Simulation summary

triclinic ordered ZnSn0.5Si0.5SbP (space group P1) by r2SCAN+rVV10 (remark: doubtful: it includes the strain energy of another functional's geometry) -> formation energy referenced to the I-4 phases of Zn2SnSiP4 and Zn2SnSiSb4 31.18 meV per atom